Computed values

When Ta$_4$Cr$_3$WN$_8$ (space group No. 187) is calculated with MS2 (remark: doubtful: it includes the strain energy of another functional's geometry), the alloy formation enthalpy from the P$\bar{6}$m2 parent compounds TaWN$_2$ and TaCrN$_2$ is -52.89 meV per atom.